Q: What does PBEsol give for a (100) slab of PtNiSi₂ (Pmn2₁) (3.5 Å slab)?
A: The ⟨dNN⟩ is 2.235 angstrom, the film thickness measured between the outermost atomic centers is 1.768 angstrom and the smallest interatomic separation is 2.188 angstrom.

Task: estimate the revPBE result for a (101̄0) slab of wurtzite gallium(III) phosphide (10.1 Å slab).
Answer: ionization potential (IP) 5.2 eV
In the lab, GaP (F-43m) shows an ionisation energy of 5.86 eV.

Q: What does rev-vdW-DF2 give for a neutral Se monovacancy (site 1 of 4) in TaMo₃S₄Se₄ (P3m1) (36-atom supercell, referenced to the pure elements)?
A: The formation energy is 2.8 eV.

Q: What does r2SCAN give for a (010) slab of In₄AlAs₅ (Cm) (8.6 Å slab)?
A: The ionization potential (IP) is 5.3 eV.

Task: estimate the PBEsol result for GeSnO4 (Cmmm).
Answer: cell parameter a 6.449 angstrom, b lattice parameter 6.561 angstrom, c-axis lattice parameter 3.061 angstrom, ρ 6.548 g/cm3, ⟨dNN⟩ 1.928 angstrom and smallest interatomic separation 1.881 angstrom

Q: What does PET-OMat-S+D3(BJ) (machine-learned potential) give for BiSb₃Se₃Te₃ (Pm) (remark: without LO-TO splitting)?
A: The highest Γ-point phonon frequency is 179 cm-1.

Task: estimate the MS2 result for a neutral H interstitial defect in normal spinel magnesium orthostannate (Fd3̄m) (28-atom supercell, referenced to the pure elements) (remark: doubtful: it includes the strain energy of another functional's geometry).
Answer: formation energy 1.5 eV

Task: estimate the PBEsol result for a (112̄0) slab of MnHgSeTe (P3m1) (6.6 Å slab) (remark: not the ground state).
Answer: magnetic moment 1.2 μB per atom

Q: What does r2SCAN give for a freestanding sheet of NbWSe₄ (C2/m) (layer count 2)?
A: The N(E) within ~0.2 eV of EF is 0.472 states/eV per atom.

Task: estimate the r²SCAN+D3(BJ) result for a neutral Al monovacancy (6-fold site) in Cu₂Al₃ (P3̄m1) (45-atom cell, Al-rich growth conditions) (remark: doubtful).
Answer: formation energy 0.5 eV

Q: What does r2SCAN give for Be₂ZnF₆ (C222)?
A: The electron effective mass m* is 0.77 m_0.

Task: estimate the PBEsol result for cubic Laves phase ZrCo₂.
Answer: N(E) within ~0.4 eV of EF 1.243 states/eV per atom

Task: estimate the PBE result for a neutral Hf monovacancy in hafnium dioxide (P4₂/nmc) (24-atom host supercell).
Answer: mean radial displacement of the defect's first coordination shell (positive outward) 0.112 angstrom and max. displacement of host atoms 0.195 angstrom

Task: estimate the PBE result for Ti3NbAl2C2 (P3m1).
Answer: N(E) within ~0.2 eV of EF 0.354 states/eV per atom

Q: What does optB88-vdW give for a neutral Se monovacancy (next to 3 Sb) in a sheet of GeSb₂Se₂Te₂ (28-atom supercell, referenced to the pure elements) (remark: doubtful: it includes the strain energy of another functional's geometry)?
A: The formation energy is 1.6 eV.

Task: estimate the optB88-vdW result for a neutral Se monovacancy in TaNbS₃Se (P3m1) (24-atom host supercell) (remark: doubtful).
Answer: N(E) within ~0.4 eV of EF 0.529 states/eV per atom

Q: What does PBE give for a neutral Pt-on-Mn antisite in CuAu-I-type PtMn (32-atom host supercell)?
A: The mean radial displacement of the defect's first coordination shell (positive outward) is 0.020 angstrom and the max. displacement of host atoms is 0.043 angstrom.

Task: estimate the PBEsol result for a (100) slab of TiTaGe₂Si₂ (C2) (4.3 Å slab).
Answer: E_vac − EF 4.4 eV

Q: What does LDA give for a (0001) slab of CrSn₂ (P6₄22) (12.4 Å slab) (remark: doubtful: it includes the strain energy of another functional's geometry)?
A: The surface energy is 0.8 J m-2.

Task: estimate the MACE-MPA-0 (machine-learned potential) result for PtPdCo₂Ge₄ (Pm).
Answer: incompressibility 141 GPa

Task: estimate the r2SCAN result for CoIr (P4/mmm).
Answer: N(E) within ~0.4 eV of EF 1.155 states/eV per atom, spin polarization near the Fermi level -20.76 % and max. atomic spin moment ms 2.129 Bohr magnetons

Q: What does HSE06 give for neutral interstitial O in CaFeP₂O₇ (P1̄) (44-atom host supercell)?
A: The theoretical largest gap near EF is 1.391 eV, the theoretical energy gap between occupied and unoccupied states is 1.391 eV, the M_tot per cell is 18 Bohr magnetons and the max. atomic spin moment ms is 4.073 Bohr magnetons.

Q: What does HSEsol give for Y3C2I (P-3m1) (remark: doubtful: the step to a band edge, which was taken from another method's bands, may not hold here)?
A: The theoretical direct band gap is 1.013 eV.

Q: What does PBEsol give for a (001) slab of rocksalt silver(I) chloride (Fm3̄m) (8.2 Å slab)?
A: The electron affinity χ is 4.4 eV.
Experimentally, AgCl (Fm-3m) has an electron affinity of 3 eV.